Relaxed structures from a DFT study of the recoil ejection of N from the surface of initially bare Cu(110), then modified (added N: 16.7 per nm²)

They can include metastable forms, forms that only their symmetry keeps from distorting, and reference structures, such as a clean host or a free molecule. Many lattices were held, and may come from another functional. Learned potentials proposed many of the starting structures, and made any amorphous part.

A slab (64 Cu and 12 N atoms), relaxed in r2SCAN with the first 24 atoms held:
76
Lattice="10.07 0 0 0 7.1206 0 0 0 26.3" pbc="T T F"
Cu 1.259 1.78 2
Cu 3.776 1.78 2
Cu 6.294 1.78 2
Cu 8.811 1.78 2
Cu 1.259 5.34 2
Cu 3.776 5.34 2
Cu 6.294 5.34 2
Cu 8.811 5.34 2
Cu 0 0 3.259
Cu 2.518 0 3.259
Cu 5.035 0 3.259
Cu 7.552 0 3.259
Cu 0 3.56 3.259
Cu 2.518 3.56 3.259
Cu 5.035 3.56 3.259
Cu 7.552 3.56 3.259
Cu 1.259 1.78 4.517
Cu 3.776 1.78 4.517
Cu 6.294 1.78 4.517
Cu 8.811 1.78 4.517
Cu 1.259 5.34 4.517
Cu 3.776 5.34 4.517
Cu 6.294 5.34 4.517
Cu 8.811 5.34 4.517
Cu -0.001 0 5.881
Cu 2.572 0 5.871
Cu 5.015 0 5.869
Cu 7.471 0 5.859
Cu -0.001 3.561 5.881
Cu 2.572 3.56 5.871
Cu 5.015 3.56 5.869
Cu 7.471 3.56 5.859
N 0.021 1.781 6.072
N 0.022 5.341 6.072
Cu 3.794 1.78 7.191
Cu 6.206 1.78 7.183
Cu 3.794 5.34 7.19
Cu 6.206 5.34 7.183
Cu 8.738 1.78 7.335
Cu 8.739 5.34 7.334
Cu 1.283 1.78 7.431
Cu 1.284 5.341 7.43
Cu 4.994 0 8.575
Cu 7.487 0 8.626
Cu 4.994 3.56 8.575
Cu 7.488 3.56 8.627
Cu 2.525 0.001 8.73
Cu 2.526 3.56 8.73
N 7.7 1.78 8.889
N 7.699 5.341 8.886
N 2.296 1.78 9.012
N 2.301 5.341 9.009
Cu 6.248 1.78 10.086
Cu 6.25 5.341 10.086
Cu 3.773 1.78 10.19
Cu 3.776 5.341 10.188
Cu 8.766 1.78 10.41
Cu 8.77 5.341 10.405
Cu 1.171 1.78 10.506
Cu 1.174 5.341 10.501
Cu 5.219 0 11.598
N 5.087 1.78 11.568
Cu 5.218 3.56 11.598
N 5.09 5.341 11.568
Cu 9.849 0 11.911
N 9.919 1.78 11.881
Cu 9.849 3.56 11.911
N 9.922 5.341 11.875
Cu 3.821 1.78 12.954
Cu 3.823 5.34 12.954
Cu 1.176 1.78 13.203
Cu 1.178 5.341 13.2
Cu 2.62 0 14.418
N 2.616 1.78 14.366
Cu 2.619 3.56 14.418
N 2.616 5.34 14.364
